CsCl-type RuTi, As(Ti), 1 out of 16 by r2SCAN+SOC -> ΔE_sub 0.92 eV
Ag2IrY3 (#164) by DFT (PBEsol) -> lowest zone-center optical phonon frequency (negative if imaginary) 64.21 1/cm
Se3TeZr2, Se(Te)^0 in a sheet, 36-atom cell, μi = μi(pure element) by DFT (PBEsol) -> formation energy -0.69 eV
Pt4W (#87), (110)-oriented surface, d_slab = 8.8 Å by optB86b-vdW (remark: doubtful: it includes the strain energy of another functional's geometry) -> surface energy per unit area 2.60 J/m²